a free-standing (0001) film of 10 cation layers cut from layered hexagonal (P63/mmc) GaN, indexed on a 3.3 × 3.3 × 4.7 Å cell, bare / r2SCAN+rVV10 (remark: not checked against measurements) / surface stress f along the 3.31 Å cell axis (f > 0 for tension) 2.10 N/m / τ⊥ (surface stress normal to the 3.31 Å cell edge, tension positive) 2.11 N/m / absolute shear surface stress along the 3.31 Å lattice vector 0.01 N/m
oxygen interstitial (O_i) in low-density amorphous InGaZnO4, density 5.53 g/cc, site that forms a peroxide in charge state 0, with one O bonded to Zn at 1.96 Å and In at 2.13 Å and the other to In at 2.18, 2.24 and 2.33 Å / HSE (remark: a learned potential made the glass; not checked against measurements, and a related check on crystals missed; a single hole may be bound too weakly; one site in one model; includes a lasting rearrangement of the glass) / effective electron correlation energy (U) -1.48 eV
isolated neutral Mg–Zr atom pair, head-on approach along the lowest potential curve found, at the stated c.m. energy / scalar-relativistic CCSD(T) (remark: not checked against measurements) / r_min at 3000 eV 0.3253 Å
isolated neutral S–Ar atom pair, lowest-energy state found, with respect to the isolated atoms / scalar-relativistic CCSD(T) (remark: not checked against measurements) / interatomic potential energy U(r) at r = 2.2 Å 1.340 eV / interatomic potential energy U(r) at r = 2.4 Å 0.852 eV / interatomic potential energy U(r) at r = 2.6 Å 0.418 eV / interatomic potential energy U(r) at r = 2.8 Å 0.190 eV / interatomic potential energy U(r) at r = 3 Å 0.075 eV / interatomic potential energy U(r) at r = 3.25 Å 0.012 eV
the reaction IrO(CH2CHCH2)* → Ir(CH2CHCH2)* + O* on Ir(111) / harmonic transition-state theory on RPBE//rev-vdW-DF2 / log10 of the forward rate constant in s⁻¹ at 200 °C 9.7 / log10 of the forward rate constant in s⁻¹ at 300 °C 10.3 / log10 of the forward rate constant in s⁻¹ at 400 °C 10.8 / log10 of the reverse rate constant in s⁻¹ at 300 °C, per site at unit coverages 6.9
the aqueous oxidation of the Si-Si bond of Si(OSiH3)2(SiH3)-SiH3 (a cluster model of silicon under its native oxide) by H2O2, 3 further explicit waters, etchant at 1 mol/L, multistep oxidation / LC-ωPBE-D3(BJ)/SMD//B3LYP-D4 (remark: this method missed its lab check; the change with temperature is unreliable) / base-10 logarithm of the per-bond Eyring rate in s⁻¹ at 80 °C and an etchant concentration of 1 mol L⁻¹ -6.5
4H-SiC in P6_3mc, Ti interstitial, spin magnetic moments of 1 and 2 μB in charge states +3 and +2, respectively / HISS (remark: the carrier changes its orbital on the way; from an extrapolated curve; such barriers missed their lab check, and real ones can be far lower) / classical barrier for hole capture at charge state +2 (configuration-coordinate diagram) 0.15 eV
interstitial molecular O2 in amorphous gallium zinc oxide (Ga:Zn = 1:5), site next to a void, relaxing at q = 0 to triplet O2 with one O–Zn bond of 2.46 Å and no metal bond on the other O / r²SCAN (remark: a learned potential made the glass; not checked against measurements, and a related check on crystals missed; one site in one model; includes a lasting rearrangement of the glass) / (0/2−) level's depth below the conduction band minimum 0.40 eV / (0/−) level's depth below the conduction band minimum 0.63 eV / (−/2−) level's depth below the conduction band minimum 0.18 eV
Pt2Si in I4/mmm, Si randomly substituted for Pt, Pt-site fraction 9%, overall site fraction 6.1/100 / GGA-PBEsol (remark: even the perfect host changes shape in PBEsol, so it may not keep this structure; many defects may have changed form on relaxing; a cell changed shape, which a film might not allow) / r.m.s. atomic displacement √⟨u²⟩ relative to the lattice sites 0.17 Å / largest principal strain against the perfect crystal at equal volume (in any cell, uncertain by up to 2 points) 4.6 %
fcc Cu bicrystal boundary of asymmetric tilt type, 34.3° about [110], plane pair (-6 6 5)/(1 -1 -3) / r2SCAN + Landauer transport (remark: this method missed its lab check; may depend on the cell's size) / resistance–area product (RA) 0.179 fΩ m² / electron reflection coefficient R (mean), (-6 6 5) side incidence 15.8 % / electron reflection coefficient R (mean), (1 -1 -3) side incidence 17.7 % / Landauer conductance divided by cross-sectional area 0.9354 ×10¹⁵ S/m²
interstitial Bi in amorphous Al2O3, charge +2, Fermi level at the gap centre, ⟨lowest-energy site⟩ averaged over the simulation cells / PBEsol on r2SCAN geometries (remark: not checked against measurements; a learned potential made the glass) / solution energy referenced to bulk Bi 2.92 eV / E_sol vs. isolated Bi atom 0.02 eV
gas-phase reaction Si(OMe)4 + HF → SiF(OMe)3 + MeOH / CCSD(T)//PBE0-D3(BJ) (remark: not checked against measurements) / ΔH(298 K) of reaction -34.6 kJ/mol
otherwise Cl-covered Si(001) with a (2×1) reconstruction, reaction GeH3C4H9(g) → GeH2C4H9* + H* (dissociative adsorption) at the two atoms of one dimer (bare Si and bare Si), in-plane supercell area 2.36 nm² / r2SCAN+rVV10 / difference in zero-point energy between the transition state and the adsorbed state -0.05 eV / ΔE_ZPE of the TS with respect to the separated reactants -0.02 eV / ΔE_ZPE of adsorption, prior to reaction 0.03 eV / change in zero-point energy from the separated reactants to the product 0.04 eV
HfO2(001) (monoclinic, hydroxylated, bridging OH at 7.6 nm⁻²), Hf atom (in C8H25HfN4; bonded to 4 N, and to 2 O of the surface) of reacted Hf(NMe2)4 (turned into C8H25HfN4 (with H from the slab, on Hf and O)), adsorbed at a surface density of 0.95 × 10¹⁴ per cm² / r2SCAN+rVV10 (remark: other products may be lower) / d_min(Hf–N) 2.07 Å / maximum Hf–N bond length 2.35 Å / minimum Hf–O bond distance to the substrate 2.14 Å / longest Hf–O(surf) bond length 2.32 Å / vertical distance above the highest heavy atom of the adsorbate-free surface 1.8 Å
the gas-phase dissociative ionization e⁻ + SnCl2(NEt2) → SnCl2⁺ + NEt2 + 2 e⁻ / r2SCAN-D4//ωB97X-D3(BJ) (remark: not checked against measurements) / thermodynamic threshold energy at 0 K 10.90 eV
thermal Ru ALD on the Ru(0001) surface with Ru(PhEt)(1,3-CHD) precursor followed by O3 co-reactant, doses: 10 Pa for 2 s then 100 Pa for 10 s, with 5 s purges, PhEt: ethylbenzene, chd: 1,3-cyclohexadiene / a mean-field microkinetic model on rev-vdW-DF2 (worse than guessing on published processes) (remark: this model missed its lab check; the model has no sink for the precursor's carbon, so any that stays limits growth; no growth of Ru, with solid RuO2 favoured; that may be false, as this functional puts deposition too far uphill) / net Ru loading per cycle at T = 100 °C 0.00 atoms/nm² / net Ru loading per cycle at T = 200 °C 0.00 atoms/nm²
hydroxylated α-Al2O3(0001) surface with 15.3 bridging OH groups per nm², band of the bend of OH bonded to two Al (the 3rd highest in wavenumber of 4 such; 4 modes per cell) at the reacting site after the step O-H* + O-MoF5* → (O)2MoF4* + HF (earlier: MoF6 binds at O-H and loses F as HF), 1.4 nm² per periodic cell / r2SCAN+rVV10 (remark: such values missed their lab check in r2SCAN+rVV10; the product may have lower forms) / intensity-weighted mean harmonic frequency 822 cm⁻¹ / harmonic wavenumber ν̃ of the deuterated analogue (D instead of H) 701 cm⁻¹
gas-phase reaction Ca(OMe)2 → Ca(OMe) + OMe / ωB97M-V//PBE0-D3(BJ) (remark: not checked against measurements) / ΔH_diss(298 K) of the bond 399.2 kJ/mol / reaction Gibbs free energy at 298 K and 1 bar 357 kJ/mol / reaction Gibbs free energy at 500 K and 1 bar 326 kJ/mol / reaction Gibbs free energy at 700 K and 1 bar 295 kJ/mol
H2S adsorbed on Pt(111), with a quarter layer of O in fcc hollows (2×2), coverage 0.94 per nm², intact / r2SCAN+rVV10 / length of the shortest adsorbate-to-surface S-Pt bond 2.32 Å / largest S-H bond length change upon adsorption 0.014 Å
splitting of a free InH2Cl molecule into neutral InHCl and H fragments / CCSD(T)//ωB97X-D3(BJ) (remark: not checked against measurements) / energy required to break the bond at T = 0 K 2.94 eV
aqueous [MoO2F3(OH)]²⁻, distorted octahedral, singlet / ωB97M-V/SMD//B3LYP-D4 with no outer waters / minimum molybdenum–fluorine Wiberg bond index 0.35 / highest molybdenum–fluorine Wiberg bond order 0.48 / minimum Mo=O Wiberg bond order 1.63 / largest Mo=O Wiberg bond index 1.68 / WBI(Mo–OH) 0.68
the gas-phase reaction ScCl2I → ScCl2 + I / a collision-limit estimate on PBE0-D3(BJ) (remark: not checked against measurements) / log10 of the upper limit to the high-pressure-limit rate constant (s⁻¹) at 200 °C -22.0 / log10 of the upper limit to the high-pressure-limit rate constant (s⁻¹) at 300 °C -15.3 / log10 of the upper limit to the high-pressure-limit rate constant (s⁻¹) at 400 °C -10.6
polar orthorhombic (Pca21) ZrO2 with Lu on 3.12% of the cation sites and Ta on 3.12% of the cation sites, stress-free, one quasi-random Zr30LuTaO64 cell, lowest unconstrained path found for polarization reversal in 32 formula units / GGA-PBEsol (remark: not checked against measurements) / ΔEsw (switching barrier) 35.5 meV per formula unit
the gas-phase reaction Ru(chd)(CO)3 → Ru(CO)3 + chd, chd: 1,3-cyclohexadiene / PBE0-D3(BJ) (remark: not checked against measurements) / enthalpy change for the reaction at 298 K 269.0 kJ/mol / reaction entropy ΔS at T = 298 K and p = 1 bar 206 J/(mol K)